{"formula": "(101) face of alpha-cristobalite (SiO2) bearing 4.9 fluorine atoms per square nanometer", "case": "surface F atom (bonded to Si, and to Zr of the adsorbate; level with the adsorbate-free surface's top heavy atom) beside intact adsorbed ZrCl4, surface coverage 0.61 nm⁻²", "xc": "PBEsol ΔSCF on r²SCAN+rVV10 geometries", "remark": "its lab check passed, but had no case like this", "F 1s binding energy (referenced to the vacuum level of the adsorbate-free surface, calibrated to one measured line) [eV]": 693.55}
{"formula": "the reaction SiBr* → Br* + Si* on Mo(110)", "xc": "optB88-vdW//rev-vdW-DF2", "remark": "the same calculation in rev-vdW-DF2 missed its lab check; the saddle is mainly another motion than the bond's breaking", "activation barrier relative to the adsorbed reactant [eV]": 0.25}
{"formula": "aniline adsorbed on amorphous HfO2 with 6.7 OH per nm²", "case": "adsorbed as the whole molecule, 0.84 per square nanometre", "xc": "r²SCAN+rVV10", "remark": "not checked against measurements; one small patch, and a learned potential made the glass", "E_ads (negative for stable adsorption) [eV]": -1.37}
{"formula": "S + Mn system (two neutral atoms in free space)", "case": "lowest electronic state found, unrestricted calculation", "xc": "scalar-relativistic r²SCAN", "net unpaired electron count at an internuclear distance of 0.5 Å": 1, "net unpaired electron count at an internuclear distance of 0.6 Å": 1, "net unpaired electron count at an internuclear distance of 0.7 Å": 3, "net unpaired electron count at an internuclear distance of 0.8 Å": 3, "net unpaired electron count at an internuclear distance of 0.9 Å": 1, "net unpaired electron count at an internuclear distance of 1 Å": 3}
{"formula": "3C-SiC", "sg": "F-43m", "case": "Ti on C's site, in the growth that favours it most, with chemical potentials relative to the elements of -1.56 eV for Ti and -0.54 eV for C", "xc": "r²SCAN with HSE06 band edges", "remark": "not checked against measurements", "defect formation energy at the valence band maximum (q = +2) [eV]": 4.64, "defect formation energy at the valence band maximum (q = -1) [eV]": 11.29, "E_form (EF at midgap) [eV]": 6.87}
{"formula": "surface reaction Al(CH3CH(CH2)CH3)2(acac)(ads) → Al(CH3CH(CH2)CH3)(acac)(ads) + CH3CH(CH2)CH3(ads) on Al/Ni-terminated NiAl(110)", "case": "acac: acetylacetonate", "xc": "harmonic transition-state theory on RPBE//rev-vdW-DF2", "remark": "the reactant is unbound in this method, so this means little", "log10 k_fwd (s⁻¹) at 200 °C": 6.7, "log10 k_fwd (s⁻¹) at 300 °C": 7.9, "log10 k_fwd (s⁻¹) at 400 °C": 8.8}
{"formula": "O-vacancy defect in low-density a-InGaZnO4 (5.24 g cm⁻³)", "case": "number of atoms: 168, sample index: 6", "xc": "DFT (r2SCAN)", "remark": "a learned potential made the glass; not checked against measurements; corrected for the glass's own relaxation", "effective long-range hopping barrier with the deepest site as energy zero, charge +2 [eV]": 1.64}
{"formula": "gaseous YCp2(NHtBu)", "xc": "PBE0-D3(BJ)", "molecular dipole [D]": 0.57, "ε_HOMO [eV]": -5.93, "theoretical energy difference between the LUMO and the HOMO [eV]": 4.75, "zero-point correction [kJ/mol]": 800.1, "standard molar entropy at 298 K [J/(mol K)]": 560, "strongest IR band position (harmonic) [cm⁻¹]": 791}